Calculated properties

| formula | system | functional | remark | result |
|---|---|---|---|---|
| interstitial Cl in amorphous In-Ga-Zn oxide (In:Ga:Zn = 10:1:1) | at a site where it rests at charge -1 as a chloride ion, with Cl bonded to In at 2.65 Å, In at 2.69 Å, In at 2.99 Å, In at 3.00 Å, Fermi level at the conduction band minimum, against ½Cl2 | HSE06 (relaxed in HSE06) | a learned potential made the glass; not checked against measurements; one site in one model | energy required to form the defect in charge state -1 -0.60 eV |
| CCHCHCHCH(C)O adsorbed on Ru(10-15) | - | RPBE//rev-vdW-DF2 | the same calculation in rev-vdW-DF2 missed its lab check | E<sub>form</sub> (ref. CH<sub>4</sub>(g), H<sub>2</sub>O(g), H<sub>2</sub>(g)) 7.52 eV |
| atomic C adsorbed on Mo(321) precovered with 9.0 C per nm² | 1.11 nm² cell | r2SCAN+rVV10//rev-vdW-DF2 | the same calculation in rev-vdW-DF2 missed its lab check on clean surfaces; the surface itself rearranges; the layer rearranges into a higher form than its reference, and a lower one may exist; the search may have missed a lower arrangement of the layer; may include a further rebuilding of the surface | formation energy w.r.t. CH<sub>4</sub>(g) + H<sub>2</sub>(g) 1.70 eV; ΔE<sub>ads</sub> relative to the clean surface (positive = weaker adsorption) 0.60 eV |
| SiH<sub>2</sub>I adsorbed on the Si-terminated CoSi<sub>2</sub>(111) surface pre-covered by 6.3 I nm⁻² | supercell area of 1.12 nm² | optB88-vdW//rev-vdW-DF2 | the same calculation in rev-vdW-DF2 missed its lab check on clean surfaces | E<sub>form</sub> (ref. SiH<sub>4</sub>(g), HI(g), H<sub>2</sub>(g)) -0.89 eV; ΔE<sub>ads</sub> relative to the clean surface (positive = weaker adsorption) 0.88 eV |